Calculated properties

compound; space group; case; method; remark; result
Al; Fm-3m; free-standing 2.1 nm diameter [111] nanowire, 151 atoms per repeat, 300 K, current along the wire; r²SCAN; "not checked against measurements; the k-mesh may miscount a channel"; "Sharvin conductance 29.9 G₀; area-normalized ballistic conductance 0.667 ×10¹⁵ S/m²; ballistic conductance per unit area relative to bulk 0.475; bulk-normalized conductivity (CRTA, same τ as bulk) 0.253"
cubic Co; Fm-3m; free-standing [111] NW (diameter 0.56 nm), 14-atom repeat unit, axial transport at 300 K; r2SCAN on rescaled PBEsol geometries; "not checked against measurements; a lower magnetic state may have been missed"; "Sharvin conductance 2.21 G₀; area-normalized ballistic conductance 0.687 ×10¹⁵ S/m²; ballistic conductance per unit area relative to bulk 0.559; bulk-normalized conductivity (CRTA, same τ as bulk) 0.502; ratio of majority-spin to total ballistic conductance 67 %"
cubic Pt; Fm-3m; free-standing [110] NW (diameter 0.98 nm), 14-atom repeat unit, axial transport at 300 K; r2SCAN on rescaled PBEsol geometries; not checked against measurements; "Sharvin conductance 12.8 G₀; area-normalized ballistic conductance 1.29 ×10¹⁵ S/m²; ballistic conductance per unit area relative to bulk 0.633; bulk-normalized conductivity (CRTA, same τ as bulk) 0.523"
NiAl; Pm-3m; free-standing 0.85 nm diameter [111] nanowire, 24 atoms per repeat, as Al12Ni12, 300 K, current along the wire; r²SCAN; not checked against measurements; "ballistic conductance Gb with EF shifted by -0.2 eV 6.12 G₀; ballistic conductance Gb with EF shifted by -0.1 eV 6.89 G₀; ballistic conductance Gb with EF shifted by +0.1 eV 7.65 G₀; ballistic conductance Gb with EF shifted by +0.2 eV 9.05 G₀"
Os; P63/mmc; free-standing 1.16 nm diameter [10-10] nanowire, 36 atoms per repeat, 300 K, current along the wire; PBEsol + non-self-consistent spin-orbit coupling on rescaled r2SCAN geometries; "not checked against measurements; functionals differ widely on its moments"; "Sharvin conductance 5.51 G₀; area-normalized ballistic conductance 0.403 ×10¹⁵ S/m²; ballistic conductance per unit area relative to bulk 0.369; bulk-normalized conductivity (CRTA, same τ as bulk) 0.0643"
tetragonal TaP; I4_1md; free-standing [100] NW (diameter 0.78 nm), 10 atoms/cell, cell formula Ta5P5, 300 K, I ∥ wire axis; PBEsol on rescaled r2SCAN geometries; "not checked against measurements; very sensitive to the Fermi level"; "ballistic conductance Gb with EF shifted by -0.2 eV 4.48 G₀; ballistic conductance Gb with EF shifted by -0.1 eV 2.29 G₀; ballistic conductance Gb with EF shifted by +0.1 eV 3.85 G₀; ballistic conductance Gb with EF shifted by +0.2 eV 4.00 G₀"
tetragonal WSi2; I4/mmm; free-standing [100] NW (diameter 0.46 nm), 4 atoms/cell, cell formula W2Si2, 300 K, I ∥ wire axis; r²SCAN; "not checked against measurements; the relaxation wasn't fully converged; magnetic here, unlike the bulk, perhaps spuriously; functionals differ widely on its moments"; "Sharvin conductance 2.01 G₀; area-normalized ballistic conductance 0.930 ×10¹⁵ S/m²; ballistic conductance per unit area relative to bulk 7.22; bulk-normalized conductivity (CRTA, same τ as bulk) 10.3; ratio of majority-spin to total ballistic conductance 25 %"
tetragonal TaAs; I4_1md; free-standing [100] NW (diameter 0.8 nm), 10 atoms/cell, cell formula Ta5As5, 300 K, I ∥ wire axis; RPBE on rescaled r2SCAN geometries; "not checked against measurements; very sensitive to the Fermi level"; "Sharvin conductance 2.07 G₀; area-normalized ballistic conductance 0.312 ×10¹⁵ S/m²; ballistic conductance per unit area relative to bulk 7.71; bulk-normalized conductivity (CRTA, same τ as bulk) 9.05"
cubic W; Im-3m; free-standing [111] NW (diameter 0.47 nm), 3-atom repeat unit, axial transport at 300 K; RPBE on rescaled r2SCAN geometries; "not checked against measurements; functionals differ widely on its moments; a lower magnetic state may have been missed"; "Sharvin conductance 6.96 G₀; area-normalized ballistic conductance 3.04 ×10¹⁵ S/m²; ballistic conductance per unit area relative to bulk 3.53; bulk-normalized conductivity (CRTA, same τ as bulk) 2.22"
orthorhombic IrSi; Pnma; free-standing [100] NW (diameter 0.95 nm), 28 atoms/cell, cell formula Ir14Si14, 300 K, I ∥ wire axis; RPBE on rescaled r2SCAN geometries; not checked against measurements; "Sharvin conductance 2.21 G₀; area-normalized ballistic conductance 0.235 ×10¹⁵ S/m²; ballistic conductance per unit area relative to bulk 1.19; bulk-normalized conductivity (CRTA, same τ as bulk) 0.945"
tetragonal CuAl2; I4/mcm; free-standing [110] NW (diameter 1.48 nm), 102 atoms/cell, cell formula Al68Cu34, 300 K, I ∥ wire axis; PBEsol on rescaled r2SCAN geometries; "not checked against measurements; the k-mesh may miscount a channel"; "ballistic conductance Gb with EF shifted by -0.2 eV 8.99 G₀; ballistic conductance Gb with EF shifted by -0.1 eV 11.4 G₀; ballistic conductance Gb with EF shifted by +0.1 eV 11.2 G₀; ballistic conductance Gb with EF shifted by +0.2 eV 11.3 G₀"
cubic Mo; Im-3m; free-standing [111] NW (diameter 0.86 nm), 10-atom repeat unit, axial transport at 300 K; r²SCAN; "not checked against measurements; magnetic here, unlike the bulk, perhaps spuriously; functionals differ widely on its moments; another spin state competes; the k-mesh may miscount a channel"; "Sharvin conductance 9.66 G₀; area-normalized ballistic conductance 1.30 ×10¹⁵ S/m²; ballistic conductance per unit area relative to bulk 1.08; bulk-normalized conductivity (CRTA, same τ as bulk) 0.686; ratio of majority-spin to total ballistic conductance 49 %"
cubic RhAl; Pm-3m; free-standing [100] NW (diameter 1.46 nm), 38 atoms/cell, cell formula Al19Rh19, 300 K, I ∥ wire axis; PBEsol + non-self-consistent spin-orbit coupling on rescaled r2SCAN geometries; not checked against measurements; "ballistic conductance Gb with EF shifted by -0.2 eV 13.9 G₀; ballistic conductance Gb with EF shifted by -0.1 eV 11.4 G₀; ballistic conductance Gb with EF shifted by +0.1 eV 10.8 G₀; ballistic conductance Gb with EF shifted by +0.2 eV 10.8 G₀"
NbAs; I41md; free-standing 0.81 nm diameter [100] nanowire, 10 atoms per repeat, as Nb5As5, 300 K, current along the wire; r²SCAN; "not checked against measurements; very sensitive to the Fermi level"; "Sharvin conductance 2.28 G₀; area-normalized ballistic conductance 0.346 ×10¹⁵ S/m²; ballistic conductance per unit area relative to bulk 6.85; bulk-normalized conductivity (CRTA, same τ as bulk) 7.21"
cubic Au; Fm-3m; free-standing [110] NW (diameter 1.52 nm), 30-atom repeat unit, axial transport at 300 K; PBEsol + non-self-consistent spin-orbit coupling on rescaled r2SCAN geometries; not checked against measurements; "Sharvin conductance 20.2 G₀; area-normalized ballistic conductance 0.885 ×10¹⁵ S/m²; ballistic conductance per unit area relative to bulk 0.965; bulk-normalized conductivity (CRTA, same τ as bulk) 0.830"
cubic RhSi; P2_13; free-standing [110] NW (diameter 1.16 nm), 54 atoms/cell, cell formula Rh27Si27, 300 K, I ∥ wire axis; r²SCAN; not checked against measurements; "Sharvin conductance 2.40 G₀; area-normalized ballistic conductance 0.177 ×10¹⁵ S/m²; ballistic conductance per unit area relative to bulk 1.81; bulk-normalized conductivity (CRTA, same τ as bulk) 0.873"
cubic Cu; Fm-3m; free-standing [111] NW (diameter 1.27 nm), 69-atom repeat unit, axial transport at 300 K; r²SCAN; not checked against measurements; "Sharvin conductance 10.7 G₀; area-normalized ballistic conductance 0.649 ×10¹⁵ S/m²; ballistic conductance per unit area relative to bulk 0.580; bulk-normalized conductivity (CRTA, same τ as bulk) 0.285"
hexagonal VSi2; P6_222; free-standing [2-1-10] NW (diameter 0.79 nm), 18 atoms/cell, cell formula V6Si12, 300 K, I ∥ wire axis; PBEsol on rescaled r2SCAN geometries; "not checked against measurements; partly reconstructed from the ideal cut; functionals differ widely on its moments; very sensitive to the Fermi level"; "Sharvin conductance 2.80 G₀; area-normalized ballistic conductance 0.438 ×10¹⁵ S/m²; ballistic conductance per unit area relative to bulk 1.02; bulk-normalized conductivity (CRTA, same τ as bulk) 1.40"
CoAl; Pm-3m; free-standing 0.85 nm diameter [110] nanowire, 20 atoms per repeat, as Al10Co10, 300 K, current along the wire; r2SCAN on rescaled PBEsol geometries; "not checked against measurements; very sensitive to the Fermi level"; "ballistic conductance Gb with EF shifted by -0.2 eV 4.84 G₀; ballistic conductance Gb with EF shifted by -0.1 eV 3.45 G₀; ballistic conductance Gb with EF shifted by +0.1 eV 2.44 G₀; ballistic conductance Gb with EF shifted by +0.2 eV 3.34 G₀"
cubic RuSi; Pm-3m; free-standing [100] NW (diameter 0.81 nm), 12 atoms/cell, cell formula Ru6Si6, 300 K, I ∥ wire axis; PBEsol + non-self-consistent spin-orbit coupling on rescaled r2SCAN geometries; "not checked against measurements; functionals differ widely on its moments; its moments gain little, and may vanish with more k-points"; "ballistic conductance Gb with EF shifted by -0.2 eV 5.54 G₀; ballistic conductance Gb with EF shifted by -0.1 eV 6.53 G₀; ballistic conductance Gb with EF shifted by +0.1 eV 5.24 G₀; ballistic conductance Gb with EF shifted by +0.2 eV 5.17 G₀"
Ir; Fm-3m; free-standing 1.68 nm diameter [100] nanowire, 60 atoms per repeat, 300 K, current along the wire; r²SCAN; "not checked against measurements; the k-mesh may miscount a channel"; "Sharvin conductance 22.9 G₀; area-normalized ballistic conductance 0.796 ×10¹⁵ S/m²; ballistic conductance per unit area relative to bulk 0.394; bulk-normalized conductivity (CRTA, same τ as bulk) 0.193"
NbSi2; P6222; free-standing 0.65 nm diameter [0001] nanowire, 15 atoms per repeat, as Nb5Si10, 300 K, current along the wire; RPBE on rescaled r2SCAN geometries; "not checked against measurements; partly reconstructed from the ideal cut"; "ballistic conductance Gb with EF shifted by -0.2 eV 2.71 G₀; ballistic conductance Gb with EF shifted by -0.1 eV 2.96 G₀; ballistic conductance Gb with EF shifted by +0.1 eV 2.81 G₀; ballistic conductance Gb with EF shifted by +0.2 eV 2.16 G₀"
orthorhombic TiSi; Pnma; free-standing [100] NW (diameter 0.59 nm), 12 atoms/cell, cell formula Ti6Si6, 300 K, I ∥ wire axis; r²SCAN; "not checked against measurements; partly reconstructed from the ideal cut; magnetic here, unlike the bulk, perhaps spuriously; gapped, so only thermal carriers conduct and the value is very unsure"; "Sharvin conductance 0.0021 G₀; area-normalized ballistic conductance 0.0006 ×10¹⁵ S/m²; ballistic conductance per unit area relative to bulk 0.0026; bulk-normalized conductivity (CRTA, same τ as bulk) 0.0009"
MoSi2; I4/mmm; free-standing 0.8 nm diameter [100] nanowire, 12 atoms per repeat, as Mo4Si8, 300 K, current along the wire; PBEsol + non-self-consistent spin-orbit coupling on rescaled r2SCAN geometries; not checked against measurements; "ballistic conductance Gb with EF shifted by -0.2 eV 4.13 G₀; ballistic conductance Gb with EF shifted by -0.1 eV 3.32 G₀; ballistic conductance Gb with EF shifted by +0.1 eV 3.23 G₀; ballistic conductance Gb with EF shifted by +0.2 eV 3.85 G₀"